PBE predicts that PbCdSeTe (R3m) has a length of lattice vector a of 4.353 Å, a lattice parameter c of 21.25 Å, a mass density of 7.518 g cm⁻³, a mean nearest-neighbour (NN) spacing of 3.000 Å, a minimum first-shell coordination distance d_min of Se of 2.920 Å and a longest Se–neighbour distance in the first coordination sphere of 3.112 Å.
PBE gives tantalum pentoxide (Pmmn) (ε_[001] = -1%, uniaxial) a length of lattice vector a of 3.874 Å, a lattice parameter b of 13.15 Å, a lattice parameter c of 3.866 Å, a mass density of 7.451 g cm⁻³, a mean nearest-neighbour (NN) spacing of 1.946 Å and a minimum first-shell coordination distance d_min of Ta of 1.916 Å. Experiment gives unstrained Ta2O5 (phase not stated) a density of 7.93 g/cm³ (298 K).
r2SCAN predicts that CoNi₃Ge₂Si₂ (Pm) (ε_[001] = +1.5%, uniaxial) has a length of lattice vector a of 5.288 Å, a lattice parameter b of 3.236 Å, a lattice parameter c of 5.849 Å, a mass density of 7.242 g cm⁻³, a mean nearest-neighbour (NN) spacing of 2.295 Å and a minimum first-shell coordination distance d_min of Co of 2.242 Å.
PBEsol predicts that HgCd₃S₂Se₂ (P3m1) (+3% (0001) biaxial strain) has a length of lattice vector a of 4.353 Å, a lattice parameter c of 13.41 Å, a mass density of 5.734 g cm⁻³, a mean nearest-neighbour (NN) spacing of 2.595 Å, a minimum first-shell coordination distance d_min of Hg of 2.571 Å and a longest Hg–neighbour distance in the first coordination sphere of 2.606 Å.